Computed values

Compound; Space group; System; Method; Remark; Result; observed
MoN; P63/mmc; (11-20) surface, 7.1 Å film; PBE; -; work function φ 4.22 eV; MoN (phase not stated): work function = 5.33 eV (capacitor top electrode material)
A15 niobium-germanium; -; -; LDA; -; E_f -0.34 eV/atom; -
As₃K₅Sn; #14; neutral As vacancy (6-fold site), 36-atom cell, from the pure elements; LDA; doubtful: it includes the strain energy of another functional's geometry; E_form 1.63 eV; -
C₂Ge₄PbSi₄Sn; #8; -; PBEsol; -; density of states within about 0.4 eV of the Fermi energy 0.208 states/eV per atom; -
ordered CdTe₀.₂₅Se₀.₇₅; #215; -; PBE0@PBE; -; calculated bandgap energy 1.90 eV; -
beta-AlGaO₃(100) slab; #12; 17.9 Å film; PBE; -; conduction band minimum below the vacuum level 3.97 eV; -
GaSbSe₂Te; #160; Pb-for-Sb substitution, 1 in 7; PBE+D3; -; density of states within about 0.4 eV of the Fermi energy 0.182 states/eV per atom; -
Hg₂MgSTe₂(112̄0) slab; #156; 4.5 Å film; HSE06; -; conduction band minimum below the vacuum level 3.50 eV; -
MoReS₂Se₂; #1; neutral S interstitial, 24-atom cell; PBE+D3(BJ); doubtful: the cells may differ in a second way, such as a distortion that only some of them made, so their differences needn't come from the stated change; largest displacement of a host atom 0.420 Å; -
Al₂As₂Ga₃P₃; #8; -; r2SCAN+rVV10; doubtful: it includes the strain energy of another functional's geometry; E_f -0.55 eV/atom; -
3R-molybdenum disulfide; #160; 2D sheet, 1 layer; PET-OMat-S+D3(BJ) (machine-learned potential); -; cleavage energy 0.48 J m-2; -
B1 hafnium nitride; -; S-for-N substitution, 1 in 27; LDA; -; density of states within about 0.4 eV of the Fermi energy 0.288 states/eV per atom; -
MoNbSe₄; #51; 2D sheet, 2 layers; LDA; -; work function φ 5.77 eV; -
Ge₂Si; #139; 2D sheet, 3 layers; r2SCAN; -; work function φ 4.63 eV; -
Ag₂CdLi; #225; -; r2SCAN+D3(BJ); -; "density of states within about 0.2 eV of the Fermi energy 0.299 states/eV per atom; ⟨vF⟩ 11.98 10⁵ m/s"; -
aluminum arsenide (AlAs); -; neutral antisite Al on the As sublattice, 54-atom cell, Al-rich; PBE; doubtful: it includes the strain energy of another functional's geometry; E_form 2.65 eV; -